2H-WS2 (P63/mmc) with Hf on 4.17% of the W sites (7.7×10²⁰ cm⁻³) (bulk layered crystal, periodic array of neutral dopants, at the undoped r2SCAN+rVV10 lattice, no spin-orbit coupling) was studied in LAK on r2SCAN+rVV10 geometries (remark: not checked against measurements; its carriers just fill a band of the ordered array, and might be free in a random alloy), where its shift with doping of the lowest-lying state of the split conduction band minimum (CBM) equals -0.026 eV, its spectral weight (split conduction band edge, lowest level) equals 20 %, its change in energy on doping of the second-lowest level arising from the conduction band edge splitting equals 0.031 eV, its unfolded spectral weight of the second-lowest component of the split conduction band minimum equals 34 %, its doping-induced shift of the third-lowest CBM sublevel equals 0.103 eV and its spectral weight of the third-lowest CBM-derived level equals 40 %. Sn-doped AlSb (F-43m, 2.7×10²⁰ cm⁻³, 1.56% of Al sites substituted) (periodically arranged neutral impurities, cell dimensions from r2SCAN+rVV10 for the undoped crystal, no spin-orbit interaction) was studied in LAK on r2SCAN geometries (remark: not checked against measurements), where its shift due to doping of the lowest-lying minority-spin state of the split conduction band minimum (CBM) equals -0.073 eV, its minority-spin spectral weight of the lowest CBM sublevel equals 58 %, its doping-induced energy shift of the second-lowest CBM sublevel, minority spin equals 0.065 eV and its spectral weight of the 2nd-lowest sublevel of the split CB edge for minority spin equals 39 %. GaAs (F-43m) with Pb on 3.12% of the Ga sites (6.9×10²⁰ cm⁻³) (periodic array of neutral dopants, at the undoped r2SCAN lattice, no spin-orbit coupling) was studied in TASK on r2SCAN geometries (remark: not checked against measurements; the conduction band edge is ill-defined), where its shift due to doping of the lowest-lying minority-spin state of the split conduction band minimum (CBM) equals -0.396 eV, its minority-spin spectral weight of the lowest CBM sublevel equals 24 %, its doping-induced energy shift of the second-lowest CBM sublevel, minority spin equals 0.021 eV and its spectral weight of the 2nd-lowest sublevel of the split CB edge for minority spin equals 74 %. Within HSE06 on r2SCAN geometries, Mg-doped 4H-SiC (P6₃mc, 3.0×10²¹ cm⁻³, 6.25% of Si sites substituted) (uncharged dopants in a regular array, each on a quasi-cubic site next to 4 carbon atoms, r2SCAN lattice as before doping, 3m symmetry at the dopant, SOC ignored) (remark: not checked against measurements; another form is close in energy, and other methods may prefer it) is found to have a shift due to doping of the lowest-lying minority-spin state of the split conduction band minimum (CBM) of -0.016 eV, a minority-spin spectral weight of the lowest CBM sublevel of 59 %, a doping-induced energy shift of the second-lowest CBM sublevel, minority spin of 0.323 eV and a spectral weight of the 2nd-lowest sublevel of the split CB edge for minority spin of 37 %. Within LAK on r2SCAN geometries, Ge (Fd-3m) with V on 3.12% of the Ge sites (1.4×10²¹ cm⁻³) (periodic array of neutral dopants, at the undoped r2SCAN lattice, no spin-orbit coupling, conduction band edge taken at L) (remark: not checked against measurements) is found to have a shift of the lowest majority-spin component of the split CBM relative to the undoped CBM of 0.048 eV, a lowest majority-spin CBM sublevel spectral weight of 62 %, a majority-spin energy shift due to doping of the second-lowest-lying level of the split conduction band bottom of 0.530 eV and a w_2 of the split conduction band minimum (majority spin) of 17 %. germanium-doped cubic BN (space group F-43m), 1.56% N-site substitution, 1.3×10²¹ cm⁻³ (ordered neutral dopants, r2SCAN lattice parameters of the pristine host, site symmetry 3m, spin-orbit coupling neglected) was studied in HSE06 on r2SCAN geometries (remark: not checked against measurements; another form is close in energy, and other methods may prefer it), where its shift due to doping of the lowest-lying minority-spin state of the split conduction band minimum (CBM) equals -0.035 eV, its minority-spin spectral weight of the lowest CBM sublevel equals 32 %, its doping-induced energy shift of the second-lowest CBM sublevel, minority spin equals 0.041 eV and its spectral weight of the 2nd-lowest sublevel of the split CB edge for minority spin equals 66 %. diamond (Fd-3m) with 0.781% of the C atoms replaced by As (1.4×10²¹ cm⁻³) (without spin-orbit coupling, periodic arrangement of neutral dopant atoms, undoped bulk r2SCAN cell dimensions) was studied in TASK on r2SCAN geometries (remark: not checked against measurements), where its shift with doping of the lowest-lying state of the split conduction band minimum (CBM) equals -0.192 eV, its spectral weight (split conduction band edge, lowest level) equals 53 %, its change in energy on doping of the second-lowest level arising from the conduction band edge splitting equals -0.056 eV and its unfolded spectral weight of the second-lowest component of the split conduction band minimum equals 44 %. Within HSE06 on r2SCAN geometries, Te-doped AlP (F-43m, 7.6×10²⁰ cm⁻³, 3.12% of P sites substituted) (without spin-orbit coupling, periodic arrangement of neutral dopant atoms, undoped bulk r2SCAN cell dimensions) (remark: not checked against measurements) is found to have a shift with doping of the lowest-lying state of the split conduction band minimum (CBM) of -0.251 eV, a spectral weight (split conduction band edge, lowest level) of 33 %, a change in energy on doping of the second-lowest level arising from the conduction band edge splitting of 0.002 eV and an unfolded spectral weight of the second-lowest component of the split conduction band minimum of 66 %. Within DFT-r2SCAN, S-doped AlP (F-43m, 7.6×10²⁰ cm⁻³, 3.12% of P sites substituted) (without spin-orbit coupling, periodic arrangement of neutral dopant atoms, undoped bulk r2SCAN cell dimensions) (remark: not checked against measurements) is found to have a shift with doping of the lowest-lying state of the split conduction band minimum (CBM) of -0.115 eV, a spectral weight (split conduction band edge, lowest level) of 32 %, a change in energy on doping of the second-lowest level arising from the conduction band edge splitting of -0.007 eV and an unfolded spectral weight of the second-lowest component of the split conduction band minimum of 67 %. Within LAK on r2SCAN geometries, F-43m AlP with [O_P] = 1.5×10²¹ cm⁻³ (6.25% of P sites) (ordered neutral dopants, r2SCAN lattice parameters of the pristine host, site symmetry 3m, spin-orbit coupling neglected) (remark: not checked against measurements) is found to have a shift of the lowest majority-spin component of the split CBM relative to the undoped CBM of -1.199 eV, a lowest majority-spin CBM sublevel spectral weight of 9 %, a majority-spin energy shift due to doping of the second-lowest-lying level of the split conduction band bottom of 0.020 eV, a w_2 of the split conduction band minimum (majority spin) of 64 %, a change on doping of the energy of the third-lowest level split off the conduction band edge, majority-spin channel of 0.364 eV and a majority-spin spectral weight of the third-lowest split conduction-band-edge level of 17 %.